Simulation summary

Formula & Symmetry & Case & Functional & Remark & Result & measured \\
\hline
ZnSbAs & P3m1, No. 156 & using the HgSbAs cell parameters & r2SCAN & doubtful & mean distance from the Zn site to its 6 nearest neighbours 3.169 Å & - \\
TiAgSn & P63/mmc & - & PBEsol & without LO-TO splitting & highest zone-center phonon 202 cm⁻¹ & - \\
LaHfNbO6 & P-31c & +0.5% biaxial strain in the (0001) plane & r2SCAN+D3(BJ)-ATM & - & volume 14.3 Å³ per atom & - \\
gallium antimonide Ga2Sb & P63/mmc, No. 194 & - & HSE06 & - & calculated band gap 0.00 eV & - \\
rubidium potassium platinum fluoride RbKPtF6 & P312, No. 149 & - & PBEsol & - & bulk modulus 17 GPa & - \\
Na2KAt3 & P-3m1, No. 164 & - & r2SCAN & without LO-TO splitting & highest zone-center phonon 152 cm⁻¹ & - \\
wurtzite BP & - & (0001) in-plane biaxial strain of -1% & PBEsol on HSE06 bands with spin–orbit coupling & - & hole mobility at 300 K (normal to the strained plane) 1667 cm²/(V s) & unstrained BP (F-43m): hole mobility 500 cm²/(V s) (300 K, drift mobility, purest material) \\
AlY2Sc intermetallic & P4/mmm, No. 123 & - & PET-MAD-S 1.6 (machine-learned potential) & doubtful: it relaxed to a cell whose proportions differ from the given one's by over 8% & elastic constant C44 52.61 GPa; Poisson's ratio (Hill average) 0.214; longitudinal speed of sound in a polycrystal 5.034 km/s; transverse speed of sound in a polycrystal 3.035 km/s; elastic Debye temperature 334.8 K & - \\
Zr2TiAg3Zn3In3 & Cmm2, No. 35 & - & r2SCAN & - & longitudinal speed of sound in a polycrystal 4.313 km/s; transverse speed of sound in a polycrystal 2.212 km/s; elastic Debye temperature 279.7 K & - \\
Mg4ClF7 & Pm, No. 6 & - & mBEEF & - & volume 13.6 Å³ per atom & - \\
iron boride FeB2 & R-3m, No. 166 & - & r2SCAN & - & density 5.754 g/cm³; mean distance to the nearest neighbour 1.866 Å; lattice constant a 2.987 Å; lattice constant c 17.35 Å; mean distance from the Fe site to its 10 nearest neighbours 2.124 Å & - \\
CrRh intermetallic & Pmma, No. 51 & at p = 6 GPa & r2SCAN+rVV10 & - & density of states within about 0.2 eV of the Fermi level 0.960 states/eV per atom; mean Fermi velocity 3.714 10⁵ m/s & - \\
rubidium silver gold sulfide RbAg2AuS2 & C2/m, No. 12 & - & HSE06 & - & calculated band gap 2.56 eV & - \\
AuAg3 & I4/mmm & -1% biaxial strain in the (001) plane & EAM (force field) & without LO-TO splitting & highest zone-center phonon 172 cm⁻¹ & - \\
CaTi2Cu3 intermetallic & P4/mmm, No. 123 & - & HSE06 & - & density of states within about 0.2 eV of the Fermi level 0.449 states/eV per atom; spin polarisation near the Fermi level -22.44 %; largest spin moment on one atom 0.915 μB & - \\
Sn4Ge7Si & P3m1, No. 156 & - & vdW-DF-cx & - & density of states within about 0.4 eV of the Fermi level 0.155 states/eV per atom & - \\